| compound | symmetry | method | V0 (MLIP-relaxed structure) [A^3/atom] | E_f (MLIP energies, MLIP-relaxed geometries) [eV per atom] | machine-learned force field energy above the hull of competing phases at MLFF-optimised geometries [meV/atom] |
|---|---|---|---|---|---|
| Sr3GaO2 | C2/m | the learned potential PET-OMATPES, at its own relaxed structure and not DFT's | 22.51 | -2.062 | 79 |